Computed values

ZrW2HfC4 (space group C2/m, #12), fixed ZrW2TiC4 cell | r2SCAN | mean distance to the nearest neighbour: 2.189 Å | mean distance from the Hf site to its 6 nearest neighbours: 2.251 Å
Pd4Ag5 (space group Immm, #71), fixed Pd4Cu5 cell | PBEsol | mean distance to the nearest neighbour: 2.593 Å | mean distance from the Ag site to its 12 nearest neighbours: 2.635 Å
CaSc2Pt3 (space group P4/mmm, #123), +3% strain along [001], no Poisson relaxation | r2SCAN | mean distance to the nearest neighbour: 2.861 Å | shortest distance from Pt to its first shell of neighbours: 2.775 Å | longest distance from Pt to its first shell of neighbours: 3.321 Å
hexagonal close-packed ruthenium metal, +3.38% shear deformation between [1-100] and [0001] | r2SCAN | mean distance to the nearest neighbour: 2.603 Å | shortest distance from Ru to its first shell of neighbours: 2.603 Å | longest distance from Ru to its first shell of neighbours: 2.709 Å
open-framework elemental silicon (Si24), +3.38% shear deformation between [010] and [100] | HSE06 | mean distance to the nearest neighbour: 2.335 Å | shortest distance from Si to its first shell of neighbours: 2.333 Å | longest distance from Si to its first shell of neighbours: 2.372 Å
CaMn2Sn2 (space group Fmmm), on the lattice of CaAg2Sn2 | PBEsol | mean distance to the nearest neighbour: 2.841 Å | mean distance from the Mn site to its 4 nearest neighbours: 2.673 Å
Cd3HfSe2Br6 (space group P2_1/c, #14), fixed Hg3HfSe2Br6 cell | PBEsol | mean distance to the nearest neighbour: 2.575 Å | mean distance from the Cd site to its 2 nearest neighbours: 2.557 Å
KLuTe2 (space group R-3m, #166), fixed KGdTe2 cell | PBEsol | mean distance to the nearest neighbour: 3.171 Å | mean distance from the Lu site to its 6 nearest neighbours: 3.053 Å